Computed values

Q: What does GGA-PBEsol give for wurtzite-structure AlN with an overall cation-site Y fraction of 25% and the dopants placed only in every other basal plane (zero stress, Al36Y12N48 supercell, lowest-energy unconstrained polarization switching path found for 48 formula units) (remark: not checked against measurements)?
A: The ferroelectric switching energy barrier is 60.6 meV per formula unit.

Task: estimate the HSE06 on r2SCAN+rVV10 geometries result for Mg-Ti co-doped wurtzite AlN with 16.7% Mg and 16.7% Ti on the cation sites ((0001)-oriented film at +1% epitaxial strain, biaxial, one Al32Mg8Ti8N48 special quasirandom structure, uniform switching through the hexagonal layered (h-BN-type) phase) (remark: not checked against measurements).
Answer: ferroelectric switching energy barrier 186.9 meV per formula unit

Q: What does HSE06 on r2SCAN+rVV10 geometries give for wurtzite AlN with carbon and oxygen impurities occupying 2.08% and 2.08% of the anion sublattice, respectively (stress-free conditions, Al48CN46O computational cell, concerted polarization reversal of the whole cell via the layered hexagonal geometry) (remark: not checked against measurements)?
A: The ferroelectric switching energy barrier is 212.1 meV per formula unit.

Task: estimate the DFT-LDA result for wurtzite AlN with Mg on 8.33% of the cation sites and Si on 8.33% of the cation sites ((0001) film at -1% biaxial strain, one quasi-random Al40Mg4Si4N48 cell, uniform polarization reversal through the layered hexagonal structure) (remark: not checked against measurements).
Answer: ferroelectric switching energy barrier 468.1 meV per formula unit, energy of the polarization-reversed state with respect to the starting state, for a fixed dopant arrangement 2.0 meV per formula unit and spontaneous polarisation along c, taken as half the switched charge 141.3 μC cm⁻²

Q: What does GGA-PBEsol give for silicon-doped Hf0.25Zr0.75O2 in the polar Pca2_1 phase, Si on 3.12% of cation sites (0 GPa, one Zr24Hf7SiO64 quasirandom supercell, spatially uniform +P to −P switching, tetragonal pathway) (remark: not checked against measurements)?
A: The ferroelectric switching energy barrier is 19.9 meV per formula unit, the energy of the polarization-reversed state with respect to the starting state, for a fixed dopant arrangement is -0.3 meV per formula unit and the spontaneous polarisation along c, taken as half the switched charge is 49.0 μC cm⁻².

Q: What does GGA-PBEsol give for polar orthorhombic (Pca21) ZrO2 with S on 6.25% of the anion sites (unstressed, Zr32O60S4 simulation cell, uniform polarization switching through a tetragonal intermediate structure) (remark: not checked against measurements; the tetragonal structure is distorted)?
A: The ferroelectric switching energy barrier is 97.5 meV per formula unit, the energy of the polarization-reversed state with respect to the starting state, for a fixed dopant arrangement is 0.0 meV per formula unit and the spontaneous polarisation along c, taken as half the switched charge is 65.5 μC cm⁻².

Q: What does r2SCAN+rVV10 give for polar orthorhombic (Pca21) ZrO2 with Ba on 6.25% of the cation sites and compensating vacancies on 3.12% of the O sites ((111) film at -2% biaxial strain, one quasi-random Zr30Ba2O62 cell, uniform polarization reversal with oxygen crossing the cation planes, through Pbcm) (remark: not checked against measurements)?
A: The ferroelectric switching energy barrier is 95.9 meV per formula unit, the energy of the polarization-reversed state with respect to the starting state, for a fixed dopant arrangement is -4.8 meV per formula unit, the spontaneous polarisation along c, taken as half the switched charge is 56.6 μC cm⁻² and the spontaneous polarization along the film normal is 33.7 μC cm⁻².

Q: What does r²SCAN give for Be-Zr co-doped wurtzite AlN with 16.7% Be and 16.7% Zr on the cation sites (zero stress, one Al32Be8Zr8N48 SQS supercell, best unconstrained minimum-energy path found for switching 48 f.u.) (remark: not checked against measurements)?
A: The ferroelectric switching energy barrier is 38.4 meV per formula unit.

Q: What does r2SCAN+rVV10 give for wurtzite AlN with Zn on 16.7% of the cation sites and Ti on 16.7% of the cation sites ((0001) film at -2% biaxial strain, one quasi-random Al32Zn8Ti8N48 cell, uniform polarization reversal through the layered hexagonal structure) (remark: not checked against measurements)?
A: The ferroelectric switching energy barrier is 480.9 meV per formula unit, the energy of the polarization-reversed state with respect to the starting state, for a fixed dopant arrangement is -2.2 meV per formula unit and the spontaneous polarisation along c, taken as half the switched charge is 138.8 μC cm⁻².

Q: What does r2SCAN+rVV10 give for polar orthorhombic (Pca21) HfO2 with Mg on 6.25% of the cation sites and Nb on 12.5% of the cation sites (stress-free, one quasi-random Hf26Nb4Mg2O64 cell, uniform polarization reversal with oxygen crossing the cation planes, through Pbcm) (remark: not checked against measurements)?
A: The ferroelectric switching energy barrier is 158.7 meV per formula unit, the energy of the polarization-reversed state with respect to the starting state, for a fixed dopant arrangement is 4.8 meV per formula unit and the spontaneous polarisation along c, taken as half the switched charge is 69.5 μC cm⁻².

Q: What does r2SCAN+rVV10 give for wurtzite AlN with Ca on 16.7% of the cation sites and Hf on 16.7% of the cation sites ((0001) film at 0% biaxial strain, one quasi-random Al32Ca8Hf8N48 cell, uniform polarization reversal through the layered hexagonal structure) (remark: not checked against measurements)?
A: The ferroelectric switching energy barrier is 312.3 meV per formula unit, the energy of the polarization-reversed state with respect to the starting state, for a fixed dopant arrangement is -15.8 meV per formula unit and the spontaneous polarisation along c, taken as half the switched charge is 112.2 μC cm⁻².

Task: estimate the DFT-LDA result for Li-Al co-doped wurtzite ZnO with 4.17% Li and 4.17% Al on the cation sites (fully relaxed, one Zn44Li2Al2O48 SQS, uniform switching through the layered hexagonal (P6_3/mmc) structure) (remark: not checked against measurements).
Answer: ferroelectric switching energy barrier 108.4 meV per formula unit, energy of the polarization-reversed state with respect to the starting state, for a fixed dopant arrangement -1.0 meV per formula unit and spontaneous polarisation along c, taken as half the switched charge 88.6 μC cm⁻²

Q: What does r2SCAN+rVV10 give for polar orthorhombic (Pca21) HfO2 with Sr on 3.12% of the cation sites and Mo on 3.12% of the cation sites (stress-free, one quasi-random Hf30SrMoO64 cell, uniform polarization reversal through the tetragonal structure) (remark: not checked against measurements)?
A: The ferroelectric switching energy barrier is 57.7 meV per formula unit, the energy of the polarization-reversed state with respect to the starting state, for a fixed dopant arrangement is -7.6 meV per formula unit and the spontaneous polarisation along c, taken as half the switched charge is 52.9 μC cm⁻².

Task: estimate the r2SCAN+rVV10 result for polar orthorhombic (Pca21) Hf0.5Zr0.5O2 with Al on 6.25% of the cation sites and Ta on 6.25% of the cation sites ((001) film at -2% biaxial strain, one quasi-random Hf14Zr14Al2Ta2O64 cell, uniform polarization reversal with oxygen crossing the cation planes, through Pbcm) (remark: not checked against measurements).
Answer: ferroelectric switching energy barrier 126.7 meV per formula unit, energy of the polarization-reversed state with respect to the starting state, for a fixed dopant arrangement 2.4 meV per formula unit and spontaneous polarisation along c, taken as half the switched charge 70.5 μC cm⁻²

Task: estimate the GGA-PBEsol result for cation–anion codoped Pca2₁ HfO2 (Y on 6.25% of cation sites, H on 3.12% of anion sites) (zero stress, single Hf30Y2O62H2 SQS cell, homogeneous polarization switching with polar and spacer layers interchanged) (remark: not checked against measurements; another path to the same state is lower).
Answer: ferroelectric switching energy barrier 97.2 meV per formula unit

Q: What does r2SCAN+rVV10 give for polar orthorhombic (Pca21) HfO2 with In on 6.25% of the cation sites and compensating vacancies on 1.56% of the O sites ((001) film at 0% biaxial strain, one quasi-random Hf30In2O63 cell, uniform polarization reversal through the tetragonal structure) (remark: not checked against measurements)?
A: The ferroelectric switching energy barrier is 68.4 meV per formula unit, the energy of the polarization-reversed state with respect to the starting state, for a fixed dopant arrangement is -1.5 meV per formula unit and the spontaneous polarisation along c, taken as half the switched charge is 50.1 μC cm⁻².